{"compound": "B2 La1 Mn1 Ti1", "space_group": "F222", "method": "r2SCAN", "remark": "doubtful: it includes the strain energy of another functional's geometry", "energy of mixing ΔE_mix (reference states: LaMn2B2 and LaTi2B2, both in space group I4/mmm) [meV atom⁻¹]": 52.80}